Computed values

[LDA] CdZnSnPbAs4 in I-4 (remark: doubtful: it includes the strain energy of another functional's geometry): ΔH_mix relative to CdZnSn2As4 (I-4) and CdZnPb2As4 (I-4) = 3.083 meV atom⁻¹